{"compound": "SrRh2Se4", "space_group": "Fd-3m", "method": "the learned potential PET-MAD, at its own relaxed structure and not DFT's", "MLIP-relaxed volume [Å³ per atom]": 24.75, "formation energy from a machine learning potential at its own optimized geometries [eV atom⁻¹]": -0.837, "energy relative to competing phases from a machine-learning potential at its own optimized geometries [meV/atom]": 213}
{"compound": "ScBe3AlC3", "space_group": "R3m", "method": "HSE06", "theoretical band gap [eV]": 1.23}
{"compound": "Cu2ZnO4", "space_group": "Fd-3m, #227", "method": "HSE06", "theoretical band gap [eV]": 1.61}
{"compound": "As2Te3", "space_group": "R3c, #161", "system": "(01-15) slab", "method": "r2SCAN+D4", "γ_surf [J m-2]": 0.26}
{"compound": "MgGa2GeO6", "space_group": "P21/c, #14", "method": "r2SCAN", "total magnetic moment per atom [μ_B/atom]": 0.00}
{"compound": "ZrO(CO3)", "space_group": "P21/m", "method": "r2SCAN+rVV10", "total magnetic moment per atom [μ_B/atom]": 0.00}
{"compound": "LaZnO2", "space_group": "P4mm, #99", "method": "r2SCAN", "formation energy [eV atom⁻¹]": -2.62}
{"compound": "Cr2Ge", "space_group": "C2/m", "method": "r2SCAN", "mean atomic volume [Å³ per atom]": 14.7}
{"compound": "Si3B22C4", "space_group": "Cm, #8", "method": "diffusion Monte Carlo on cohesion (with LDA's fixed nodes)", "DMC cohesive energy [eV atom⁻¹]": 6.12}
{"compound": "CaBr2F8", "space_group": "I422", "method": "HSE06", "theoretical band gap [eV]": 4.89}
{"compound": "Y3N", "space_group": "P3m1", "method": "r2SCAN", "remark": "the magnetic order is undecided", "total magnetic moment per atom [μ_B/atom]": 0.32}
{"compound": "β-Li3PO4", "space_group": "Pmn21, #31", "system": "(010) slab", "method": "r2SCAN", "γ_surf [J m-2]": 0.57}
{"compound": "La2CuFeO6", "space_group": "P21/c, #14", "method": "HSE06", "theoretical band gap [eV]": 1.47}
{"compound": "CsRb2Au3Bi2", "space_group": "R-3m", "method": "r2SCAN", "mean atomic volume [Å³ per atom]": 35.5}
{"compound": "BaCaPd2O5", "space_group": "P21212, #18", "method": "r2SCAN", "mean atomic volume [Å³ per atom]": 15.2}
{"compound": "CuZnGaS3", "space_group": "I212121, #24", "method": "r2SCAN", "elastic shear modulus [GPa]": 38, "E [GPa]": 99}